bare Rh(111) slab, surface Rh atom (bonded to 9 Rh, and to Ru of the adsorbate; level with the adsorbate-free surface's top heavy atom) beside intact adsorbed RuO4, coverage 1.01 per nm²
functional: PBEsol ΔSCF on r2SCAN+rVV10 geometries
remark: its lab check passed, but had no case like this; partly dissociated, with a bond stretched by over 18%; at best metastable, as a reacted form is lower
binding energy Eb of the rhodium 3d5/2 level with respect to the Fermi energy after calibration to one experimental line: 307.07 eV
Rh 3d5/2 core-level shift with respect to the substrate line: -0.15 eV